## the gas-phase abstraction Nb(CH3O)5 + OH → Nb(CH3O)4(HCHO) + H2O
transition-state theory with Eckart tunneling on ωB97M-V//ωB97X-D3(BJ) results
remark: not checked against measurements; in ωB97M-V at 300 °C it's limited by collisions, so only an upper bound; overstated, as the saddle lies below the reactants
common logarithm of the limiting high-pressure reaction probability per collision at 100 °C: 0.0
common logarithm of the limiting high-pressure reaction probability per collision at 200 °C: 0.0
common logarithm of the limiting high-pressure reaction probability per collision at 300 °C: 0.0
common logarithm of the limiting high-pressure reaction probability per collision at 400 °C: -0.1

## GaN (space group P63mc), cleavage through a sheet of interstitial H in the (10-10) plane, wurtzite structure, 3.02 H per nm² or 1 per 2 primitive cells of the plane, neutral cell, cut between atomic planes 1.84 Å apart, with Ga and N outermost on both sides
PBEsol on rescaled r2SCAN geometries results
remark: not checked against measurements
change in unrelaxed cleavage energy per H atom with respect to the pristine crystal: -3.12 eV
ideal cleavage strength (rigid separation, estimated at the opening where the r2SCAN stress peaks): 26.3 GPa
relative shift of the maximum traction from the pure-crystal value, estimated at the opening of maximum traction in r2SCAN: -27.1 %

## bare m-HfO2(-111) surface, one impact of a neutral 25 eV Ar atom, off-normal angle 30°, line of incidence missing O at 1.0 Å below the top by 1.97 Å and Hf at 1.5 Å below the top by 0.48 Å, substrate at 0 K, at the time of maximum projectile force
r2SCAN results
remark: not checked against measurements; one trajectory, not a mean
potential energy with respect to the substrate at rest and the projectile at infinite separation: 17.48 eV

## bare anatase TiO2(101), Ga atom (bonded to 3 C, and to O of the surface) of intact adsorbed GaMe3, coverage 0.86 per nm²
r2SCAN on r2SCAN+rVV10 geometries results
Ga Bader charge (ground state): 1.35 e
QTAIM charge of Ga in the presence of the core hole, including the hole's charge: 1.64 e
Bader electrons gained by the adsorbate upon core-hole creation (overestimates the charge transfer): 0.17

## columbium (space group Im-3m, #229), cleavage through a sheet of interstitial H in the (110) plane, hydrogen sheet concentration 3.24/nm², equivalent to 1 in every 4 primitive planar cells, neutral supercell, split at an interlayer distance of 2.34 Å
PBEsol on rescaled r2SCAN geometries results
change in relaxed work of separation per H atom (bulk-to-surface segregation energy, negative if embrittling): -0.50 eV
relative change in relaxed W_sep vs. the pure crystal: -5.7 %

## the aqueous oxidation of the Si-H bond of SiH3-H by H2O2 with NH3, 3 further explicit waters, etchant at 1 mol/L, its parts already together, an alternative to the lowest path found, one-step oxidation
DLPNO-CCSD(T)/CBS//B3LYP-D4 plus ωB97M-V/SMD solvation results
remark: this method missed its lab check
ΔG‡ at 25 °C (maximum rise in G from the reactants or any prior minimum): 101.6 kJ/mol

## OsAl (space group Pm-3m, #221), Sn diffusion via vacancies, on the Al sublattice, in a pair with one Al vacancy
r2SCAN results
QTAIM (Bader) net atomic charge of Sn at the saddle point: 0.83 e
transition-state tin magnetic moment: 0 Bohr magnetons
relaxation volume ΔV_rel at the transition state: 8.1 Å³
nearest tin-osmium distance at the transition state: 2.63 Å
nearest tin-aluminum distance at the transition state: 3.02 Å

## initially bare 4H-SiC(11-20), after adsorbing 0.9 O per nm², 1.07 nm² cell
r2SCAN+rVV10 results
remark: a rebuilt layer, which a real surface needn't reach; this coverage is unstable against its neighbours, or a lower structure was missed; this method missed its lab check on level shifts
VBM of the upper half of the slab vs. vacuum: -5.51 eV
lowest unoccupied eigenvalue of the upper half of the slab, aligned to the vacuum level: -4.09 eV